Computed values

We ran DD-RSH-CAM on a neutral Cl-site vacancy (V(Cl)) in TlHgInCl6 (thallium mercury indium chloride) (P312) (supercell size: 27 atoms) (remark: doubtful) and found that its calculated largest Eg near the Fermi energy is 2.470 eV.
When Pb substituting for Sn (Pb(Sn)) in Li2HgSnTe4 (lithium mercury tin telluride) (I-42m) (on 1 of 4 sublattice sites) is calculated with MS1, the calculated largest Eg near the Fermi energy is 0.461 eV and the calculated HOMO-LUMO energy gap ΔEHL is 0.461 eV.
We ran r2SCAN meta-GGA on a neutral F-site vacancy (V(F)) in F3SeSr3 (R-3) (supercell size: 28 atoms) and found that its calculated largest Eg near the Fermi energy is 1.734 eV and its calculated HOMO-LUMO energy gap ΔEHL is 0.856 eV.
When La substituting for K in KNbO3 (Pm) (1 in 6) is calculated with mBEEF, the calculated largest Eg near the Fermi energy is 2.293 eV and the calculated HOMO-LUMO energy gap ΔEHL is 0.000 eV.